{"formula": "tetragonal Ga4AsP2Sb", "sg": "No. 82", "xc": "HSE06", "mixing energy relative to Ga4P3Sb and Ga4As3Sb in the I-42m structure [meV per atom]": -2.666, "direction-averaged hole mass mh (harmonic mean) [m_0]": 0.172}